HCHO(ads) → CH₂(ads) + O(ads) on the Ir(100) surface
functional: RPBE//rev-vdW-DF2
activation energy from the adsorbed reactant: 0.75 eV
transition-state energy relative to the gas-phase reactant: 0.14 eV

1T-HfS₂ monolayer, free-standing, with one top-side S point vacancy and one Re atom
functional: HSE06+rVV10 on r2SCAN+rVV10 geometries
remark: not checked against measurements
through-sheet diffusion barrier from above, starting at the landing site: 1.74 eV
energy barrier for penetration through the sheet from below, measured from the landing site: 2.21 eV

wurtzite-phase GaN in which phosphorus occupies 8.33% of the anion positions, stress-free, Ga48P4N44 cell
functional: DFT-r2SCAN
remark: not checked against measurements
basal-plane static dielectric constant at fixed strain: 10.21
static relative permittivity εr along c at constant strain: 11.48

O-O-bond-conserving cleavage of the Si-N bond of Si(NH₂)F₂-N(SiH₃)₂ by anionic HO₂⁻ in water (cluster model of silicon nitride), 3 further explicit waters, etchant at 1 mol/L, associative path
functional: ωB97M-V/C-PCM//B3LYP-D4
remark: this method missed its lab check; in ωB97M-V/SMD it lies below a neighboring minimum, so is no barrier from that side
free energy of TS4 (2 hydrogen transfers) relative to the isolated reactants at 25 °C: -12.3 kJ mol⁻¹

α-cristobalite SiO2(101) with 4.9 single silanols per nm², band of the O-H stretch of OH bonded to Si (2 modes per cell) at the reacting site after the step O-MoOCl3* + H → O-MoOCl2* + HCl (earlier: MoOCl4 binds at O-H and loses Cl as HCl), 1.6 nm² cell
functional: rev-vdW-DF2
remark: such values missed their lab check in r2SCAN+rVV10; the product may have lower forms
harmonic freq. (intensity-weighted avg.): 3629 cm^-1

Si₃N₄ layer on the (001) surface of silicon, interstitial H (charge -1; 4.6 Å into the amorphous Si3N4 from the interface; nearest its centre are H at 0.0 Å, Si at 1.4 Å and N at 2.2 Å) in a stack
functional: PBEsol on HSE06 geometries
remark: atoms' shifts narrowly missed their lab check; one small model of the interface
defect-induced N 1s BE shift in the initial-state approximation (one atom, 3.3 Å from the defect center): -0.15 eV
defect-induced N 1s BE shift in the initial-state approximation (one atom, 3.4 Å from the defect center): -0.20 eV

sphalerite ZnSe, H at an interstitial site (Hᵢ), charge -1, C2v symmetry, local vibrational mode: the 3rd highest of 3, a bend or wag of H across its bonds to Zn and Zn
functional: RPBE at r2SCAN's lattice
remark: the structure may be metastable in r2SCAN
ω_harm (64-site cell, 1 k-point): 715 cm^-1

aqueous-phase scission of the gallium–nitrogen bond in Ga(OH)F(H₂O)-NHGa(OH)₂(H₂O) (a molecular model for GaN) by HF, 3 further explicit waters, etchant at 1 mol/L, a path on which the metal first binds the new group
functional: B3LYP-D4/C-PCM
remark: this method missed its lab check; the metal has fewer neighbors than in many solids, so may react far more easily than its film; the metal may hold too few waters; ωB97M-V's barriers on metals are below measured ones; forms with a further bridge, which can be much lower, were left out
Gibbs free energy increase at 25 °C between the two points that define the ωB97M-V barrier: 62.5 kJ mol⁻¹

hydroxylated (0001) surface of hexagonal La₂O₃ with 10.0 OH groups per nm², reaction OH* + NH3 → NH2* + H2O (surface group's replacement), 1.20 nm² cell
functional: ωB97M-V//r2SCAN+rVV10
remark: not checked against measurements; a higher saddle may lie on the way; a lower path may exist; the product isn't quite the equation's; the saddle covers only a later part of the step; the saddle covers only part of the step
reverse reaction barrier relative to the adsorbed product state: 0.02 eV

SiO₂ layer on the (110) surface of silicon, Si atom (bonded to 4 Si at 2.34 to 2.36 Å; 3.8 Å from the defect's centre; 6.5 Å into the Si from the other interface) at a Si vacancy (charge -1; spin moment 1 μB; 8.6 Å into the Si from the interface) in a stack
functional: PBEsol ΔSCF on HSE06 geometries
remark: atoms' shifts narrowly missed their lab check; one small model of the interface; the mean of any spin-split line; the frozen core made Si's shifts 12% too large in test molecules
Si 2p core-level shift (CLS) referenced to the same atom in the defect-free cell: -0.39 eV

a-InZnO (In:Zn = 1:1), H atom (of a hydroxyl; nearest O at 1.001 and 1.60 Å; its O has Zn at 2.01 Å (which has 3 O), In at 2.17 Å (5 O)) at an O vacancy holding two H (charge +2; as one H on metal and a hydroxyl; the missing O was bonded to 3 In and 1 Zn; nearest metals Zn at 1.8 Å, In at 2.2 Å, In at 2.3 Å, In at 2.8 Å and In at 3.0 Å)
functional: DFT-r2SCAN
remark: such values missed their lab check, which had only other elements; a learned potential made the glass
C_Q (e²qQ/h) of ²H: 0.189 MHz
electric field gradient asymmetry parameter: 0.07

a-InZnO (In:Zn = 1:5), In atom (bonded to 5 O at 2.07 to 2.32 Å), defect-free, quenched sample 4
functional: DFT-r2SCAN
remark: such values missed their lab check, which had only other elements; a learned potential made the glass
nuclear quadrupole interaction constant C_Q(¹¹⁵In): -276 MHz
electric field gradient asymmetry parameter: 0.34